Calculations on Zr8C4N3 (C2/m) with r2SCAN meta-GGA (remark: metallic, and in good metals electrons carry most of the heat) yield a bulk over shear modulus of 1.44, a longitudinal sound speed of 7.95 km/s, a transverse sound speed of 4.77 km/s, a mean sound speed of 5.28 km/s, a Debye temperature of 660 K and a minimum lattice thermal conductivity of 1.7 W/(m K).
With r2SCAN meta-GGA, we obtain for hexagonal In1 Sr2 (P$\bar{6}$2m, hexagonal) (remark: metallic, and in good metals electrons carry most of the heat) a bulk over shear modulus of 1.78, a longitudinal sound speed of 3.17 km/s, a transverse sound speed of 1.80 km/s, a mean sound speed of 2.00 km/s, a Debye temperature of 173 K and a minimum lattice thermal conductivity of 0.32 W/(m K).
Calculations on hexagonal Si1 Y2 (P$\bar{6}$2m, hexagonal) with r2SCAN meta-GGA (remark: metallic, and in good metals electrons carry most of the heat) yield a bulk over shear modulus of 1.55, a longitudinal sound speed of 5.40 km/s, a transverse sound speed of 3.18 km/s, a mean sound speed of 3.53 km/s, a Debye temperature of 357 K and a minimum lattice thermal conductivity of 0.76 W/(m K).
With r2SCAN meta-GGA, we obtain for Pd4Pt3 (C2/m) (remark: metallic, and in good metals electrons carry most of the heat) a bulk over shear modulus of 4.34, a longitudinal sound speed of 4.22 km/s, a transverse sound speed of 1.77 km/s, a mean sound speed of 2.00 km/s, a Debye temperature of 240 K and a minimum lattice thermal conductivity of 0.70 W/(m K).
Calculations on hexagonal K2 O9 Si4 (P6$_3$/m, hexagonal) with r2SCAN meta-GGA yield a bulk over shear modulus of 1.56, a longitudinal sound speed of 7.80 km/s, a transverse sound speed of 4.58 km/s, a mean sound speed of 5.08 km/s, a Debye temperature of 660 K and a minimum lattice thermal conductivity of 1.8 W/(m K).
With r2SCAN meta-GGA, we obtain for orthorhombic Ag5 Sc1 Zn6 (Immm, orthorhombic) (remark: metallic, and in good metals electrons carry most of the heat) a bulk over shear modulus of 3.92, a longitudinal sound speed of 3.93 km/s, a transverse sound speed of 1.71 km/s, a mean sound speed of 1.93 km/s, a Debye temperature of 228 K and a minimum lattice thermal conductivity of 0.64 W/(m K).
With r²SCAN+rVV10, we obtain for monoclinic C$_{14}$H$_8$CdN$_4$O$_4$ (P2$_1$/c, monoclinic) a bulk over shear modulus of 2.70, a longitudinal sound speed of 4.99 km/s, a transverse sound speed of 2.48 km/s, a mean sound speed of 2.79 km/s, a Debye temperature of 384 K and a minimum lattice thermal conductivity of 1.2 W/(m K).
Calculations on orthorhombic Hf1 Se3 Sn1 (Pnma, orthorhombic) with r²SCAN+rVV10 yield a bulk over shear modulus of 1.61, a longitudinal sound speed of 2.81 km/s, a transverse sound speed of 1.64 km/s, a mean sound speed of 1.82 km/s, a Debye temperature of 181 K and a minimum lattice thermal conductivity of 0.38 W/(m K).
With r2SCAN meta-GGA, we obtain for Fe2Al13 (P-1) (remark: metallic, and in good metals electrons carry most of the heat) a bulk over shear modulus of 1.75, a longitudinal sound speed of 7.16 km/s, a transverse sound speed of 4.08 km/s, a mean sound speed of 4.53 km/s, a Debye temperature of 549 K and a minimum lattice thermal conductivity of 1.4 W/(m K).
With r²SCAN+rVV10, we obtain for triclinic C$_4$H$_5$O$_3$F$_3$ (P$\bar{1}$, triclinic) a bulk over shear modulus of 1.89, a longitudinal sound speed of 3.64 km/s, a transverse sound speed of 2.03 km/s, a mean sound speed of 2.26 km/s, a Debye temperature of 319 K and a minimum lattice thermal conductivity of 0.97 W/(m K).
With r2SCAN meta-GGA, we obtain for orthorhombic Al2 H6 K2 O7 (Aea2, orthorhombic) a bulk over shear modulus of 2.08, a longitudinal sound speed of 5.04 km/s, a transverse sound speed of 2.73 km/s, a mean sound speed of 3.04 km/s, a Debye temperature of 406 K and a minimum lattice thermal conductivity of 1.2 W/(m K).
Calculations on tetragonal Cu4 Te4 Zr1 (I$\bar{4}$2m, tetragonal) with r²SCAN+rVV10 yield a bulk over shear modulus of 2.04, a longitudinal sound speed of 3.91 km/s, a transverse sound speed of 2.13 km/s, a mean sound speed of 2.37 km/s, a Debye temperature of 244 K and a minimum lattice thermal conductivity of 0.54 W/(m K).
Calculations on cubic Au1 Hf1 In1 Pd1 (F$\bar{4}$3m, cubic) with r2SCAN meta-GGA (remark: metallic, and in good metals electrons carry most of the heat) yield a bulk over shear modulus of 5.59, a longitudinal sound speed of 3.74 km/s, a transverse sound speed of 1.42 km/s, a mean sound speed of 1.61 km/s, a Debye temperature of 182 K and a minimum lattice thermal conductivity of 0.53 W/(m K).
With r2SCAN meta-GGA, we obtain for monoclinic Cu2 Ga4 Pd3 (C2/m, monoclinic) (remark: metallic, and in good metals electrons carry most of the heat) a bulk over shear modulus of 5.52, a longitudinal sound speed of 4.28 km/s, a transverse sound speed of 1.63 km/s, a mean sound speed of 1.85 km/s, a Debye temperature of 228 K and a minimum lattice thermal conductivity of 0.72 W/(m K).
In the lab, P (red) shows a Debye temperature of 325 K (0 K). Calculations on fibrous red phosphorus (P) with r²SCAN+rVV10 yield a bulk over shear modulus of 1.60, a longitudinal sound speed of 4.08 km/s, a transverse sound speed of 2.38 km/s, a mean sound speed of 2.64 km/s, a Debye temperature of 280 K and a minimum lattice thermal conductivity of 0.62 W/(m K).
Calculations on VCoPd6 (P4/mmm) with r2SCAN meta-GGA (remark: metallic, and in good metals electrons carry most of the heat) yield a bulk over shear modulus of 2.84, a longitudinal sound speed of 4.99 km/s, a transverse sound speed of 2.44 km/s, a mean sound speed of 2.74 km/s, a Debye temperature of 336 K and a minimum lattice thermal conductivity of 0.93 W/(m K).